trirubidium hydrogen diselenate [C2/c, monoclinic] by r2SCAN+rVV10 -> density 3.90 g/cm³, energy above competing phases -8 meV/atom, cohesive energy 3.78 eV/atom
BaCdAu2(CN)6 [Imm2] by r²SCAN -> density 3.44 g/cm³, energy above competing phases 321 meV/atom, cohesive energy 5.22 eV/atom
NiW2B2 [Immm, orthorhombic] by r²SCAN -> density 14.54 g/cm³, energy above competing phases -36 meV/atom, cohesive energy 7.05 eV/atom, states at Fermi level 0.29 per eV per atom
cubic cesium potassium antimonide by r2SCAN+rVV10 -> density 3.54 g/cm³, cohesive energy 1.95 eV/atom
B3O4F [Ama2, orthorhombic] by r²SCAN -> density 3.20 g/cm³, energy above competing phases 54 meV/atom, cohesive energy 6.42 eV/atom
Hf5VTe2 [I4/mcm] by r2SCAN+rVV10 -> density 11.98 g/cm³, energy above competing phases 26 meV/atom, cohesive energy 5.84 eV/atom, states at Fermi level 0.51 per eV per atom
Na2Mn(SO4)F2 [C2/c] by r²SCAN -> density 3.25 g/cm³, energy above competing phases 2 meV/atom, cohesive energy 4.39 eV/atom
half-Heusler lithium zinc antimonide by r²SCAN -> density 5.05 g/cm³, energy above competing phases 6 meV/atom, cohesive energy 2.31 eV/atom; vs experiment: LiZnSb (GaGeLi type, P63mc): density 5.222 g/cm³
CoNiGa2Ge [P3m1] by r²SCAN -> density 8.14 g/cm³, energy above competing phases 21 meV/atom, cohesive energy 4.04 eV/atom, states at Fermi level 0.27 per eV per atom
RbBa2Ta3O10 [I4mm] by r²SCAN -> density 7.29 g/cm³, energy above competing phases 40 meV/atom, cohesive energy 6.69 eV/atom
CrAs2O7 [P-1, triclinic] by r²SCAN -> density 3.91 g/cm³, energy above competing phases 18 meV/atom, cohesive energy 4.40 eV/atom
Sc7Mn2S10 [C2/m, monoclinic] by r²SCAN -> density 3.53 g/cm³, energy above competing phases 46 meV/atom, cohesive energy 5.31 eV/atom, states at Fermi level 0.39 per eV per atom
Mg4H29B7 [C2, monoclinic] by r²SCAN -> density 0.56 g/cm³, energy above competing phases 5 meV/atom, cohesive energy 3.20 eV/atom
KNaSO4 [I-4] by r²SCAN -> density 2.36 g/cm³, cohesive energy 4.27 eV/atom
V4NaO10 [P2_1/c, monoclinic] by r2SCAN+U -> density 3.37 g/cm³, energy above competing phases 12 meV/atom
AlCoY2O6 [P2_1/c, monoclinic] by PBE -> density 5.71 g/cm³, energy above competing phases 27 meV/atom, cohesive energy 6.34 eV/atom